Calculated properties

r2SCAN-D4//ωB97X-D3(BJ) predicts that the gas-phase dissociative ionization e⁻ + Au(CNMe) → Au + CNMe⁺ + 2 e⁻ (CNMe: methyl isocyanide) (remark: not checked against measurements) has a thermochemical onset at 0 K of 12.42 eV.
PBE0-D3(BJ)//ωB97X-D3(BJ) predicts that Cl atom elimination from ICl₃ upon gas-phase electron capture to leave the ICl₂⁻ anion (remark: not checked against measurements) has a thermochemical onset at 0 K of -2.72 eV.